At the r2SCAN level, La2Au4GaSi3 (space group P-4m2, no. 115) shows a free-carrier plasma frequency of 4.80 eV, a root mean square (RMS) electron velocity on the Fermi surface of 7.03 ×10⁵ m/s, a ρ_0 × λ of 16.0 ×10⁻¹⁶ Ω m², a lowest plasma frequency ω_p of 3.64 eV, a max. plasma freq. of 5.28 eV and a product of resistivity and electron mean free path along the most favourable axis of 13.4 ×10⁻¹⁶ Ω m².

At the r2SCAN level, VW2Mo (space group Immm) shows a free-carrier plasma frequency of 6.64 eV, a root mean square (RMS) electron velocity on the Fermi surface of 8.00 ×10⁵ m/s, a ρ_0 × λ of 9.48 ×10⁻¹⁶ Ω m², a lowest plasma frequency ω_p of 6.40 eV, a max. plasma freq. of 6.82 eV and a product of resistivity and electron mean free path along the most favourable axis of 9.02 ×10⁻¹⁶ Ω m².

According to r2SCAN+rVV10, BaPd4Bi12 (space group Im-3, no. 204) has a free-carrier plasma frequency of 3.86 eV, a root mean square (RMS) electron velocity on the Fermi surface of 5.38 ×10⁵ m/s and a ρ_0 × λ of 19.4 ×10⁻¹⁶ Ω m².

At the r2SCAN level, Zr2CoCu (space group Amm2) shows a free-carrier plasma frequency of 2.61 eV, a root mean square (RMS) electron velocity on the Fermi surface of 2.80 ×10⁵ m/s, a ρ_0 × λ of 21.8 ×10⁻¹⁶ Ω m², a lowest plasma frequency ω_p of 2.35 eV, a max. plasma freq. of 2.76 eV and a product of resistivity and electron mean free path along the most favourable axis of 19.9 ×10⁻¹⁶ Ω m².